Computed values

crystal; system; functional; remark; C_Q(¹⁷O) [MHz]; quadrupolar asymmetry parameter η_Q
InGaZnO₄ in the amorphous state; "O atom (neighbours Zn at 2.07 Å (which has 4 O), In at 2.20 Å (5 O), In at 2.29 Å (5 O), In at 2.36 Å (5 O); 2.4 Å from the defect) at an O vacancy holding one H (charge -1; as H on metal; the missing O was bonded to 3 In; nearest metals In at 1.9 Å, In at 2.0 Å, In at 2.2 Å, Zn at 3.0 Å and In at 3.1 Å)"; HSE06 on r2SCAN geometries; "such values missed their lab check; a learned potential made the glass; it may ionize in a larger cell; metals trap two of the electrons, and in HSE06 such forms are almost never as stable as charge +1"; 4.87; 0.48